First-principles data

r2SCAN+rVV10 shifted to the HSE06 gap run on ZnBa2TeS5 in Cmc2_1 finished: static index of refraction (electronic only) = 2.81, high-frequency dielectric constant = 7.90, 589 nm refractive index = 3.23, double refraction at long wavelengths = 0.265, birefringence value (Δn) at λ = 589 nm = 0.558, photon energy at which the direct absorption coefficient reaches 1 μm⁻¹ = 1.79 eV
r2SCAN+rVV10 shifted to the HSE06 gap run on C16H32N8O4PtS4 in P-1 finished: static index of refraction (electronic only) = 1.81, high-frequency dielectric constant = 3.28, 589 nm refractive index = 1.86, double refraction at long wavelengths = 0.189, birefringence value (Δn) at λ = 589 nm = 0.214, Abbe number = 23
r2SCAN shifted to the HSE06 gap run on PbTl2P2O7 in R32 finished: static index of refraction (electronic only) = 1.93, high-frequency dielectric constant = 3.72, 589 nm refractive index = 1.98, double refraction at long wavelengths = 0.081, birefringence value (Δn) at λ = 589 nm = 0.095, Abbe number = 25
r2SCAN+rVV10 shifted to the HSE06 gap run on Ge4Te3Se in P2/c finished: static index of refraction (electronic only) = 6.56, high-frequency dielectric constant = 43.1, 589 nm refractive index = 4.45, double refraction at long wavelengths = 1.752, birefringence value (Δn) at λ = 589 nm = 1.579, photon energy at which the direct absorption coefficient reaches 1 μm⁻¹ = 0.72 eV
r2SCAN shifted to the HSE06 gap run on Na2PdS2O8 in P-1 finished: static index of refraction (electronic only) = 1.66, high-frequency dielectric constant = 2.76, 589 nm refractive index = 1.69, double refraction at long wavelengths = 0.177, birefringence value (Δn) at λ = 589 nm = 0.210, Abbe number = 29
r2SCAN shifted to the HSE06 gap run on GaIrTaLi in F-43m finished: static index of refraction (electronic only) = 4.10, high-frequency dielectric constant = 16.8, 589 nm refractive index = 5.45, photon energy at which the direct absorption coefficient reaches 1 μm⁻¹ = 2.09 eV, theoretical absorption onset relative to the band gap = 0.64 eV, photon energy at which the direct absorption coefficient reaches 10 μm⁻¹ = 2.30 eV
r2SCAN shifted to the HSE06 gap run on La6FeSn2S14 in P3 finished: static index of refraction (electronic only) = 2.37, high-frequency dielectric constant = 5.61, 589 nm refractive index = 2.46, double refraction at long wavelengths = 0.023, birefringence value (Δn) at λ = 589 nm = 0.026, Abbe number = 21
r2SCAN shifted to the HSE06 gap run on BaBi2Mo4O16 in C2/c finished: static index of refraction (electronic only) = 2.21, high-frequency dielectric constant = 4.88, 589 nm refractive index = 2.29, double refraction at long wavelengths = 0.035, birefringence value (Δn) at λ = 589 nm = 0.046, Abbe number = 21
r2SCAN+rVV10 shifted to the HSE06 gap run on TlK3S3 in C2/m finished: static index of refraction (electronic only) = 2.01, high-frequency dielectric constant = 4.04, 589 nm refractive index = 2.13, double refraction at long wavelengths = 0.144, birefringence value (Δn) at λ = 589 nm = 0.192, Abbe number = 9.1
r2SCAN shifted to the HSE06 gap run on MoB2O6 in Ibam finished: static index of refraction (electronic only) = 1.97, high-frequency dielectric constant = 3.89, 589 nm refractive index = 2.03, double refraction at long wavelengths = 0.161, birefringence value (Δn) at λ = 589 nm = 0.192, Abbe number = 22
r2SCAN+U+rVV10 shifted to the HSE06 gap run on K6NiCl8 in Fm-3m finished: static index of refraction (electronic only) = 1.55, high-frequency dielectric constant = 2.41, 589 nm refractive index = 1.57, Abbe number = 46, photon energy at which the direct absorption coefficient reaches 1 μm⁻¹ = 5.20 eV, theoretical absorption onset relative to the band gap = 0.51 eV
r2SCAN shifted to the HSE06 gap run on CsCuBe2F8 in R-3 finished: static index of refraction (electronic only) = 1.54, high-frequency dielectric constant = 2.38, 589 nm refractive index = 1.60, double refraction at long wavelengths = 0.029, birefringence value (Δn) at λ = 589 nm = 0.045, Abbe number = 9.6
r2SCAN shifted to the HSE06 gap run on In3CsO5 in Pnma finished: static index of refraction (electronic only) = 1.94, high-frequency dielectric constant = 3.78, 589 nm refractive index = 2.00, double refraction at long wavelengths = 0.047, birefringence value (Δn) at λ = 589 nm = 0.044, Abbe number = 22
r2SCAN shifted to the HSE06 gap run on strontium orthosilicate in P2_1/m finished: static index of refraction (electronic only) = 1.70, high-frequency dielectric constant = 2.88, 589 nm refractive index = 1.71, double refraction at long wavelengths = 0.030, birefringence value (Δn) at λ = 589 nm = 0.030, Abbe number = 60; vs measured: Sr2SiO4 (phase not stated): refractive index = 1.7275 (at 589 nm, least principal value)
r2SCAN+rVV10 shifted to the HSE06 gap run on PbSrNa2Br6 in R3 finished: static index of refraction (electronic only) = 1.85, high-frequency dielectric constant = 3.44, 589 nm refractive index = 1.91, double refraction at long wavelengths = 0.019, birefringence value (Δn) at λ = 589 nm = 0.021, Abbe number = 22
r2SCAN shifted to the HSE06 gap run on PtCuLa4Ba2O10 in Cmmm finished: static index of refraction (electronic only) = 2.11, high-frequency dielectric constant = 4.45, 589 nm refractive index = 2.16, double refraction at long wavelengths = 0.028, birefringence value (Δn) at λ = 589 nm = 0.034, Abbe number = 30